[r2SCAN] inverse spinel dizinc stannate in P4122, Ca replacing Zn, on the 4c site with 4 O neighbours at a mean 1.99 Å (remark: this charge state isn't settled): distance between Ca and its nearest neighbor O in the +1 charge state = 2.15 Å, displacement of Ca from the lattice site in charge state +1 = 0.04 Å